First-principles data

According to r²SCAN+rVV10, amorphous titanium aluminum tellurium oxide (Ti0.5Al0.2Te0.3O1.9) (remark: a learned potential made the glass) has an average BEC of Al of 3.22 e, an average BEC of O of -2.32 e, an average BEC of Te of 4.44 e and an average BEC of Ti of 4.87 e.
According to r²SCAN+rVV10, amorphous Al76La16Ti8 oxide (remark: a learned potential made the glass) has an average BEC of Al of 2.80 e, an average BEC of La of 4.02 e, an average BEC of O of -2.02 e and an average BEC of Ti of 4.21 e.
According to r²SCAN+rVV10, a-Si28.4Mg10.9B2.5O32N26.2 (remark: a learned potential made the glass) has an average BEC of B of 1.95 e, an average BEC of Mg of 2.07 e, an average BEC of N of -2.17 e, an average BEC of O of -1.84 e and an average BEC of Si of 3.13 e.
According to r²SCAN+rVV10, amorphous silicon magnesium oxide (Si0.63Mg0.37O1.63) (remark: a learned potential made the glass) has an average BEC of Mg of 2.03 e, an average BEC of O of -1.66 e and an average BEC of Si of 3.11 e.
According to r²SCAN+rVV10, a-As-S-P-Sb (32 at.% S, 9 at.% P and 9 at.% Sb, balance As) (remark: a learned potential made the glass) has an average BEC of As of 0.46 e, an average BEC of P of 1.18 e, an average BEC of S of -1.84 e and an average BEC of Sb of 2.84 e.
According to r²SCAN+rVV10, a-(Hf0.55Si0.45)O2 (remark: a learned potential made the glass) has an average BEC of Hf of 4.64 e, an average BEC of O of -2.06 e and an average BEC of Si of 3.45 e.
According to r²SCAN+rVV10, a-Se-Ge-Te (25 at.% Ge and 15 at.% Te, balance Se) (remark: a learned potential made the glass) has an average BEC of Ge of 2.40 e, an average BEC of Se of -1.08 e and an average BEC of Te of 0.42 e.
According to r²SCAN+rVV10, amorphous aluminum phosphorus sodium oxide (Al0.62P0.25Na0.13O1.62) (remark: a learned potential made the glass) has an average BEC of Al of 2.71 e, an average BEC of Na of 1.12 e, an average BEC of O of -1.65 e and an average BEC of P of 3.42 e.
According to r²SCAN+rVV10, amorphous Ga95Zn5 oxide (remark: a learned potential made the glass) has an average BEC of Ga of 2.96 e, an average BEC of O of -1.98 e and an average BEC of Zn of 2.18 e.
At the r²SCAN+rVV10 level, a-Si0.696C0.109N0.196:H (8 at.% H, 2.535 g/cc) (remark: a learned potential made the glass) shows an average BEC of C of -2.90 e, an average BEC of H of -0.51 e, an average BEC of N of -3.19 e and an average BEC of Si of 1.43 e.
At the r²SCAN+rVV10 level, a-(Si0.87Zr0.13)O2 (remark: a learned potential made the glass; the cells have voids) shows an average BEC of O of -1.71 e, an average BEC of Si of 3.32 e and an average BEC of Zr of 4.19 e.
At the r²SCAN+rVV10 level, amorphous Si63Zn37 oxide (remark: a learned potential made the glass) shows an average BEC of O of -1.70 e, an average BEC of Si of 3.20 e and an average BEC of Zn of 2.00 e.
According to r²SCAN+rVV10, amorphous tin gallium indium tungsten oxide (Sn0.47Ga0.22In0.22W0.09O1.87) (remark: a learned potential made the glass) has an average BEC of Ga of 3.14 e, an average BEC of In of 3.44 e, an average BEC of O of -2.08 e, an average BEC of Sn of 4.12 e and an average BEC of W of 5.60 e.
At the r²SCAN+rVV10 level, amorphous zirconium tantalum niobium oxide (Zr0.58Ta0.3Nb0.12O2.21) (remark: a learned potential made the glass) shows an average BEC of Nb of 5.66 e, an average BEC of O of -2.54 e, an average BEC of Ta of 6.11 e and an average BEC of Zr of 5.36 e.
At the r²SCAN+rVV10 level, amorphous hafnium silicon aluminum oxide (Hf0.74Si0.19Al0.07O1.965) (remark: a learned potential made the glass) shows an average BEC of Al of 2.98 e, an average BEC of Hf of 4.80 e, an average BEC of O of -2.25 e and an average BEC of Si of 3.54 e.
According to r²SCAN+rVV10, amorphous hafnium yttrium aluminum oxide (Hf0.44Y0.31Al0.25O1.72) (remark: a learned potential made the glass) has an average BEC of Al of 2.89 e, an average BEC of Hf of 4.71 e, an average BEC of O of -2.31 e and an average BEC of Y of 3.82 e.
At the r²SCAN+rVV10 level, amorphous Sn71Si29 oxide (remark: a learned potential made the glass) shows an average BEC of O of -1.90 e, an average BEC of Si of 3.41 e and an average BEC of Sn of 3.96 e.
According to r²SCAN+rVV10, amorphous hafnium strontium oxide (Hf0.57Sr0.43O1.57) (remark: a learned potential made the glass) has an average BEC of Hf of 4.54 e, an average BEC of O of -2.34 e and an average BEC of Sr of 2.53 e.
According to r²SCAN+rVV10, amorphous Si64Zn23Zr13 oxide (remark: a learned potential made the glass) has an average BEC of O of -1.79 e, an average BEC of Si of 3.31 e, an average BEC of Zn of 2.03 e and an average BEC of Zr of 4.44 e.
At the r²SCAN+rVV10 level, a-IGO (In:Ga = 57:43) (remark: a learned potential made the glass) shows an average BEC of Ga of 2.97 e, an average BEC of In of 3.25 e and an average BEC of O of -2.08 e.
According to r²SCAN+rVV10, amorphous hafnium tantalum lutetium oxide (Hf0.43Ta0.3Lu0.27O2.015) (remark: a learned potential made the glass) has an average BEC of Hf of 5.04 e, an average BEC of Lu of 3.87 e, an average BEC of O of -2.46 e and an average BEC of Ta of 5.73 e.
According to r²SCAN+rVV10, amorphous hafnium titanium tantalum oxide (Hf0.67Ti0.25Ta0.08O2.04) (remark: a learned potential made the glass) has an average BEC of Hf of 5.17 e, an average BEC of O of -2.52 e, an average BEC of Ta of 5.69 e and an average BEC of Ti of 4.87 e.
At the r²SCAN+rVV10 level, a-Hf25.1Sr15.4O47.6N11.9 (remark: a learned potential made the glass) shows an average BEC of Hf of 4.40 e, an average BEC of N of -2.95 e, an average BEC of O of -2.41 e and an average BEC of Sr of 2.59 e.
According to r²SCAN+rVV10, amorphous titanium silicon niobium oxide (Ti0.35Si0.33Nb0.32O2.16) (remark: a learned potential made the glass) has an average BEC of Nb of 5.79 e, an average BEC of O of -2.23 e, an average BEC of Si of 3.92 e and an average BEC of Ti of 4.72 e.